Calculations on initially bare InP(110), after adsorbing 1.4 Cl per nm² (1.47 nm² cell) with r2SCAN+rVV10 (remark: a rebuilt layer, which a real surface needn't reach) yield a mean Bader charge of surface In bonded to 1 added Cl, after modification of 1.01 e.